Computed values

Within GGA-PBE, K$_2$PdP$_2$ (space group Cmcm) is found to have a density of 3.01 g/cm³, an energy above competing phases of -107 meV/atom and a cohesive energy of 3.03 eV/atom. Experimentally, K2PdP2 (Cmcm) has a density of 3.142 g/cm³ (K2PdAs2 type, X-ray).

β-Ga$_2$O$_3$ (space group C2/m) was studied in r²SCAN+rVV10, where its formation energy equals -2.15 eV/atom. Experiment gives it a formation enthalpy of -1083.5 kJ/mol (298 K).

PtSnF$_6$ (space group R$\bar{3}$) was studied in r²SCAN, where its calculated least direct gap equals 2.02 eV.

Within GGA-PBE, MnSiO$_2$(OH)$_2$ (space group P2$_1$) is found to have a largest atomic moment of 3.92 μB, a magnetisation of 0.00 T and a lead of parallel spins over the best other order of -4 meV per magnetic atom.